Simulation summary

Task: estimate the rev-vdW-DF2 result for the CH2C(CH2)O adsorbate on Cu(111).
Answer: d(C_ads–Cu_surf), shortest 2.08 Å, d(O_ads–Cu_surf), shortest 2.05 Å, r_max(C–H), adsorbate-internal bonds 1.10 Å, longest C–C bond in the adsorbed species 1.46 Å and C-O bond length of the adsorbed species 1.33 Å